Formula; Symmetry; Case; experiment; Functional; Remark; E_f [eV atom⁻¹]
orthorhombic BaAu₂VSe₄; I222; -; -; BEEF-vdW; doubtful: it includes the strain energy of another functional's geometry; -0.76
LuCuIn; P-62m; -; -; r2SCAN+D3(BJ)-ATM; -; -0.47
monoclinic Bi₂In₂Sb₂Te₉; C2/m; two-dimensional structure, 1L; -; rVV10; -; -0.10
trigonal Y₂RhZn₆; P-3m1; -; -; HSE; doubtful: it includes the strain energy of another functional's geometry; -0.44
rhombohedral NaRhSe₂; R-3m; -; -; DFT-LDA; doubtful: it includes the strain energy of another functional's geometry; -0.68
Sc5SeS5; P-1; -; -; r2SCAN+SOC; doubtful: it includes the strain energy of another functional's geometry; -2.16
rhombohedral UNi₄Pt; R3m; -; -; r2SCAN-L; doubtful: it includes the strain energy of another functional's geometry; -0.31
cubic Ra₂ScSbO₆; Fm-3m; -; -; r2SCAN+D3(BJ); -; -2.92
monoclinic Mo₅S₇SeTe₂; Cm; -; -; SevenNet-l3i5+D3(BJ) (machine-learned potential); -; -0.81
orthorhombic Ti₅Pd; Cmmm; -; -; DFT-LDA; doubtful: it includes the strain energy of another functional's geometry; -0.19
monoclinic TaMoReSe₆; Cm; two-dimensional structure, 1L; -; r2SCAN+rVV10; -; -0.66
orthorhombic CaMgTi₄O₈; Amm2; -; -; r²SCAN; -; -3.14
ZrPtZnIn; F-43m; -; -; HSE; doubtful: it includes the strain energy of another functional's geometry; -0.67
Ba2AgZn3Sb4; P-4m2; -; -; MS-B86bl; -; -0.51
orthorhombic Cu₆Zn₅Al; Cmmm; -; -; r2SCAN+rVV10; -; -0.14
orthorhombic La₄NiPt₅Mn₂Si₈; Fmm2; -; -; r²SCAN; -; -1.04
Mg4La2PtPd; Amm2; -; -; GGA-PBEsol; -; -0.59
monoclinic SnWMoSe₃S₃; Cm; -; -; DFT-LDA; doubtful: it includes the strain energy of another functional's geometry; -0.51
monoclinic In₃Ga₃Se₄Te₂; Cm; two-dimensional structure, 1L; -; rev-vdW-DF2; -; -0.37
ZrTi2WN2; Amm2; -; -; r²SCAN; -; -1.11
Rb3Ag3As2; R-3m; -; -; r2SCAN+D3(BJ); doubtful: it includes the strain energy of another functional's geometry; -0.41
ZrTi3Fe4H4; Fmm2; -; -; GGA-PBEsol; -; -0.37
monoclinic Ni₃Co₂Pt; Pm; -; -; BEEF-vdW; doubtful: it includes the strain energy of another functional's geometry; 0.00
monoclinic HfZrTaS₆; Cm; -; -; DFT-LDA; doubtful: it includes the strain energy of another functional's geometry; -1.58
orthorhombic calcium selenate (CaSeO₄); Cmce; -; CaSeO4 (phase not stated): formation enthalpy -265.25 kcal/mol (298 K); r2SCAN+rVV10; -; -1.87
WPt2; Immm; -; -; SevenNet-l3i5 (machine-learned potential); -; -0.37
tetragonal TaTiSi; P4/mbm; -; -; r2SCAN+SOC; -; -0.70
orthorhombic BaCaCdPAs; Cmc2₁; -; -; PET-OMAD-S (machine-learned potential); -; -0.97
trigonal Mg₂Pd₃Sn; P-3m1; -; -; GGA-PBEsol; -; -0.71
ZrTiPd; I4mm; -; -; MACE-MPA-0 (machine-learned potential); -; -0.46
BaSr3Ni2H8; Amm2; -; -; PET-OMat-S (machine-learned potential); -; -0.38
monoclinic Au₃Al₃Se₅S; Cm; -; -; r²SCAN; -; -0.66